| Compound | Symmetry | System | Functional | Remark | Result |
|---|---|---|---|---|---|
| hexagonal Lu-Ni-Al compound LuNiAl | P-62m | r2SCAN structure | DFT (r2SCAN) | - | product ρλ of resistivity and mean free path (constant mean free path, along a) 17.4 ×10⁻¹⁶ Ω m²; product ρλ of resistivity and mean free path (constant mean free path, along c) 7.23 ×10⁻¹⁶ Ω m²; product ρλ of resistivity and mean free path (constant mean free path, from the conductivity's mean over directions) 11.8 ×10⁻¹⁶ Ω m² |
| tetragonal Ti-Al compound TiAl2 | I41/amd | r2SCAN structure | hybrid DFT (HSE06) | - | product ρλ of resistivity and mean free path (constant mean free path, along a) 17.8 ×10⁻¹⁶ Ω m²; product ρλ of resistivity and mean free path (constant mean free path, along c) 36.1 ×10⁻¹⁶ Ω m²; product ρλ of resistivity and mean free path (constant mean free path, from the conductivity's mean over directions) 21.4 ×10⁻¹⁶ Ω m² |
| cubic tantalum dihydride | Fm-3m | r2SCAN structure | DFT (r2SCAN) | - | product ρλ of resistivity and mean free path (constant mean free path) 7.35 ×10⁻¹⁶ Ω m² |
| trigonal LaGeI | P-3m1 | r2SCAN structure | DFT (PBEsol) | without dispersion, so weakly bound layers or chains may lie too far apart | product ρλ of resistivity and mean free path (constant mean free path, along a) 25.3 ×10⁻¹⁶ Ω m²; product ρλ of resistivity and mean free path (constant mean free path, along c) 1420 ×10⁻¹⁶ Ω m²; product ρλ of resistivity and mean free path (constant mean free path, from the conductivity's mean over directions) 37.6 ×10⁻¹⁶ Ω m² |
| lacunar spinel Ta4GaSe8 | - | r2SCAN structure | hybrid DFT (HSE06) | - | product ρλ of resistivity and mean free path (constant mean free path) 47.0 ×10⁻¹⁶ Ω m² |
| tetragonal Ba-Pt-Cd compound BaPt2Cd4 | P42/mnm | r2SCAN structure | DFT (r2SCAN) | - | product ρλ of resistivity and mean free path (constant mean free path, along a) 21.0 ×10⁻¹⁶ Ω m²; product ρλ of resistivity and mean free path (constant mean free path, along c) 13.3 ×10⁻¹⁶ Ω m²; product ρλ of resistivity and mean free path (constant mean free path, from the conductivity's mean over directions) 17.6 ×10⁻¹⁶ Ω m² |
| hexagonal SnNb3S6 (tin niobium sulfide) | P6322 | r2SCAN structure | LAK | - | product ρλ of resistivity and mean free path (constant mean free path, along a) 25.9 ×10⁻¹⁶ Ω m²; product ρλ of resistivity and mean free path (constant mean free path, along c) 305 ×10⁻¹⁶ Ω m²; product ρλ of resistivity and mean free path (constant mean free path, from the conductivity's mean over directions) 37.3 ×10⁻¹⁶ Ω m² |
| hexagonal Sr-Hg compound SrHg3 | P63/mmc | r2SCAN structure | DFT (PBEsol) | - | product ρλ of resistivity and mean free path (constant mean free path, along a) 15.2 ×10⁻¹⁶ Ω m²; product ρλ of resistivity and mean free path (constant mean free path, along c) 11.7 ×10⁻¹⁶ Ω m²; product ρλ of resistivity and mean free path (constant mean free path, from the conductivity's mean over directions) 13.8 ×10⁻¹⁶ Ω m² |
| alpha-Pt3Nb | - | r2SCAN structure, axes a < c < b | DFT (r2SCAN) | - | product ρλ of resistivity and mean free path (constant mean free path, along a) 12.7 ×10⁻¹⁶ Ω m²; product ρλ of resistivity and mean free path (constant mean free path, along b) 11.9 ×10⁻¹⁶ Ω m²; product ρλ of resistivity and mean free path (constant mean free path, along c) 26.6 ×10⁻¹⁶ Ω m²; product ρλ of resistivity and mean free path (constant mean free path, from the conductivity's mean over directions) 14.9 ×10⁻¹⁶ Ω m² |
| orthorhombic Ni3Sb | - | r2SCAN structure, axes a < c < b | DFT (PBEsol) | - | product ρλ of resistivity and mean free path (constant mean free path, along a) 6.82 ×10⁻¹⁶ Ω m²; product ρλ of resistivity and mean free path (constant mean free path, along b) 11.7 ×10⁻¹⁶ Ω m²; product ρλ of resistivity and mean free path (constant mean free path, along c) 8.84 ×10⁻¹⁶ Ω m²; product ρλ of resistivity and mean free path (constant mean free path, from the conductivity's mean over directions) 8.69 ×10⁻¹⁶ Ω m² |
| hexagonal Lu-Ag-Sn compound LuAgSn | P-62m | r2SCAN structure | DFT (r2SCAN) | - | product ρλ of resistivity and mean free path (constant mean free path, along a) 100 ×10⁻¹⁶ Ω m²; product ρλ of resistivity and mean free path (constant mean free path, along c) 45.6 ×10⁻¹⁶ Ω m²; product ρλ of resistivity and mean free path (constant mean free path, from the conductivity's mean over directions) 71.6 ×10⁻¹⁶ Ω m² |
| B2 CdAu | Pm-3m | r2SCAN structure | r2SCAN with spin–orbit coupling | the lattice has imaginary phonons at 295 K in one or more functionals | product ρλ of resistivity and mean free path (constant mean free path) 9.39 ×10⁻¹⁶ Ω m² |
| Ni3B | Pnma | r2SCAN structure, axes c < a < b | DFT (PBEsol) | - | product ρλ of resistivity and mean free path (constant mean free path, along a) 16.1 ×10⁻¹⁶ Ω m²; product ρλ of resistivity and mean free path (constant mean free path, along b) 8.46 ×10⁻¹⁶ Ω m²; product ρλ of resistivity and mean free path (constant mean free path, along c) 9.58 ×10⁻¹⁶ Ω m²; product ρλ of resistivity and mean free path (constant mean free path, from the conductivity's mean over directions) 10.5 ×10⁻¹⁶ Ω m² |
| LuRe2 | P63/mmc | r2SCAN structure | r2SCAN with spin–orbit coupling | - | product ρλ of resistivity and mean free path (constant mean free path, along a) 15.3 ×10⁻¹⁶ Ω m²; product ρλ of resistivity and mean free path (constant mean free path, along c) 13.5 ×10⁻¹⁶ Ω m²; product ρλ of resistivity and mean free path (constant mean free path, from the conductivity's mean over directions) 14.6 ×10⁻¹⁶ Ω m² |
| half-Heusler MgAuSn | F-43m | - | hybrid DFT (HSE06) | not checked against measurements | product ρλ of resistivity and mean free path (constant mean free path) 11.9 ×10⁻¹⁶ Ω m² |
| L12 Rh3Ta | Pm-3m | - | LAK | not checked against measurements | product ρλ of resistivity and mean free path (constant mean free path) 10.2 ×10⁻¹⁶ Ω m² |
| θ-dinickel silicide | P63/mmc | r2SCAN structure | hybrid DFT (HSE06) | the lattice has imaginary phonons at 295 K in one or more functionals | product ρλ of resistivity and mean free path (constant mean free path, along a) 7.89 ×10⁻¹⁶ Ω m²; product ρλ of resistivity and mean free path (constant mean free path, along c) 8.63 ×10⁻¹⁶ Ω m²; product ρλ of resistivity and mean free path (constant mean free path, from the conductivity's mean over directions) 8.12 ×10⁻¹⁶ Ω m² |
| orthorhombic V3GeC | Cmcm | r2SCAN structure, axes a < c < b | DFT (PBEsol) | - | product ρλ of resistivity and mean free path (constant mean free path, along a) 20.5 ×10⁻¹⁶ Ω m²; product ρλ of resistivity and mean free path (constant mean free path, along b) 19.7 ×10⁻¹⁶ Ω m²; product ρλ of resistivity and mean free path (constant mean free path, along c) 9.44 ×10⁻¹⁶ Ω m²; product ρλ of resistivity and mean free path (constant mean free path, from the conductivity's mean over directions) 14.6 ×10⁻¹⁶ Ω m² |
| Hf3Ir5B2 | P4/mbm | r2SCAN structure | DFT (PBEsol) | - | product ρλ of resistivity and mean free path (constant mean free path, along a) 184 ×10⁻¹⁶ Ω m²; product ρλ of resistivity and mean free path (constant mean free path, along c) 5.42 ×10⁻¹⁶ Ω m²; product ρλ of resistivity and mean free path (constant mean free path, from the conductivity's mean over directions) 15.4 ×10⁻¹⁶ Ω m² |
| hexagonal Y-Zn-Al compound YZnAl | P63/mmc | r2SCAN structure | r2SCAN with spin–orbit coupling | - | product ρλ of resistivity and mean free path (constant mean free path, along a) 14.4 ×10⁻¹⁶ Ω m²; product ρλ of resistivity and mean free path (constant mean free path, along c) 18.4 ×10⁻¹⁶ Ω m²; product ρλ of resistivity and mean free path (constant mean free path, from the conductivity's mean over directions) 15.5 ×10⁻¹⁶ Ω m² |
| orthorhombic Ba-Hg-In compound Ba3Hg10In | Immm | r2SCAN structure, axes a < b < c | r2SCAN with spin–orbit coupling | - | product ρλ of resistivity and mean free path (constant mean free path, along a) 25.7 ×10⁻¹⁶ Ω m²; product ρλ of resistivity and mean free path (constant mean free path, along b) 50.7 ×10⁻¹⁶ Ω m²; product ρλ of resistivity and mean free path (constant mean free path, along c) 32.6 ×10⁻¹⁶ Ω m²; product ρλ of resistivity and mean free path (constant mean free path, from the conductivity's mean over directions) 33.6 ×10⁻¹⁶ Ω m² |
| orthorhombic ScRuSi (scandium ruthenium silicide) | Pnma | - | DFT (PBEsol) | not checked against measurements | product ρλ of resistivity and mean free path (constant mean free path, along a) 22.4 ×10⁻¹⁶ Ω m²; product ρλ of resistivity and mean free path (constant mean free path, along b) 9.81 ×10⁻¹⁶ Ω m²; product ρλ of resistivity and mean free path (constant mean free path, along c) 13.2 ×10⁻¹⁶ Ω m²; product ρλ of resistivity and mean free path (constant mean free path, averaged over directions) 13.5 ×10⁻¹⁶ Ω m² |
| hexagonal K2Ni12As7 (potassium nickel arsenide) | P-6 | r2SCAN structure | r2SCAN with spin–orbit coupling | - | product ρλ of resistivity and mean free path (constant mean free path, along a) 42.1 ×10⁻¹⁶ Ω m²; product ρλ of resistivity and mean free path (constant mean free path, along c) 10.5 ×10⁻¹⁶ Ω m²; product ρλ of resistivity and mean free path (constant mean free path, from the conductivity's mean over directions) 21.0 ×10⁻¹⁶ Ω m² |
| orthorhombic Ir-Cu-Al compound IrCuAl2 | Cmme | r2SCAN structure, axes a < c < b | DFT (r2SCAN) | - | product ρλ of resistivity and mean free path (constant mean free path, along a) 55.6 ×10⁻¹⁶ Ω m²; product ρλ of resistivity and mean free path (constant mean free path, along b) 71.0 ×10⁻¹⁶ Ω m²; product ρλ of resistivity and mean free path (constant mean free path, along c) 127 ×10⁻¹⁶ Ω m²; product ρλ of resistivity and mean free path (constant mean free path, from the conductivity's mean over directions) 75.1 ×10⁻¹⁶ Ω m² |